tetragonal Cu$_4$Si (I4/m, no. 87) was studied in PET-MAD-S 1.6 (machine-learned potential), where its bulk modulus B equals 140 GPa.
Within DFT-PBEsol, rhombohedral Al$_5$InP$_6$ (R3, no. 146) is found to have a bulk modulus B of 83 GPa.
CuGaSe2 (P42/m) was studied in DFT-r2SCAN, where its bulk modulus B equals 11 GPa. In experiments on CuGaSe2 (chalcopyrite, I-42d), the bulk modulus is 71 GPa.
rhombohedral SnZn$_2$Ba (R$\bar{3}$m, no. 166) was studied in DFT-PBEsol, where its bulk modulus B equals 39 GPa.
Within SevenNet-0 (machine-learned potential), hexagonal Sn$_3$Al$_2$Ba (P6/mmm, no. 191) is found to have a bulk modulus B of 45 GPa.
Y4ZnGa3 (P4/mmm) was studied in PET-OMat-S (machine-learned potential), where its bulk modulus B equals 63 GPa.
trigonal Al$_2$GaInSb$_4$ (P3m1, no. 156) was studied in DFT-PBEsol, where its bulk modulus B equals 50 GPa.
Within DFT-PBEsol, orthorhombic Ir$_5$Nb$_3$ (Amm2, no. 38) is found to have a bulk modulus B of 304 GPa.
Within PET-OMat-S (machine-learned potential), monoclinic AlScCu$_2$Cl$_8$ (C2, no. 5) is found to have a bulk modulus B of 6 GPa.
tetragonal ZrCdAg$_2$S$_4$ (I$\bar{4}$2m, no. 121) was studied in DFT-PBEsol, where its bulk modulus B equals 64 GPa.
Within DFT-PBEsol, SrCdIn (C2/m) is found to have a bulk modulus B of 41 GPa.
Within DFT-PBEsol, cubic HgSrCs$_2$Cl$_6$ (Fm$\bar{3}$m, no. 225) is found to have a bulk modulus B of 28 GPa.
rock-salt AlN was studied in DFT (LDA), where its bulk modulus B equals 277 GPa. In experiments on it, the bulk modulus is 221 GPa (rock-salt, high-pressure phase, zero-pressure value, energy-dispersive XRD).
Within MACE-MPA-0 (machine-learned potential), tetragonal AlZrSc$_2$N (P4/mmm, no. 123) is found to have a bulk modulus B of 111 GPa.
tetragonal Pd$_4$TaW (P4/mmm, no. 123) was studied in DFT-PBEsol, where its bulk modulus B equals 223 GPa.
Within MACE-MPA-0 (machine-learned potential), MgHg2Te3 (Cmc21) is found to have a bulk modulus B of 34 GPa.
monoclinic SnPdTe$_4$ (C2/m, no. 12) was studied in rev-vdW-DF2, where its bulk modulus B equals 41 GPa.
Within LDA+U, cubic ZrAg$_3$LiSe$_4$ (P$\bar{4}$3m, no. 215) is found to have a bulk modulus B of 41 GPa.
InAlO3 (Cmc21) was studied in SevenNet-l3i5+D3(BJ) (machine-learned potential), where its bulk modulus B equals 64 GPa.
orthorhombic TiW$_3$Se$_4$Te$_4$ (Pmm2, no. 25) was studied in rVV10, where its bulk modulus B equals 42 GPa.
tetragonal Ga$_2$BP$_3$ (I$\bar{4}$m2, no. 119) was studied in DFT-PBEsol, where its bulk modulus B equals 105 GPa.
tetragonal Pt$_2$RhTi$_3$ (P4/mmm, no. 123) was studied in DFT-PBEsol, where its bulk modulus B equals 214 GPa.
Within DFT-PBEsol, HfV3P2 (I4mm) is found to have a bulk modulus B of 200 GPa.
Within DFT (LDA), cubic RuTaWV (F$\bar{4}$3m, no. 216) is found to have a bulk modulus B of 281 GPa.
orthorhombic Cs$_3$FrBr$_4$ (Cmmm, no. 65) was studied in PET-MAD-S 1.6 (machine-learned potential), where its bulk modulus B equals 10 GPa.
Within MACE-MPA-0+D3(BJ) (machine-learned potential), tetragonal ordered In$_{0.8}$Al$_{0.2}$Sb (I$\bar{4}$m2, no. 119) is found to have a bulk modulus B of 47 GPa.
Within DFT-PBEsol, tetragonal ordered Mg$_{0.25}$Hg$_{0.75}$O (I4/mmm, no. 139) is found to have a bulk modulus B of 124 GPa.
monoclinic Al$_2$PdCuHf$_2$ (C2/m, no. 12) was studied in SevenNet-0 (machine-learned potential), where its bulk modulus B equals 135 GPa.
Within WC, BaInN (P4/nmm) is found to have a bulk modulus B of 54 GPa.
hexagonal PtRhHf (P6$_3$/mmc, no. 194) was studied in PET-MAD-S 1.6 (machine-learned potential), where its bulk modulus B equals 198 GPa.
Within HISS, SrZnO2 (P3121) is found to have a bulk modulus B of 108 GPa.
tetragonal Pt$_2$WTi$_3$ (P4/mmm, no. 123) was studied in MACE-MPA-0 (machine-learned potential), where its bulk modulus B equals 191 GPa.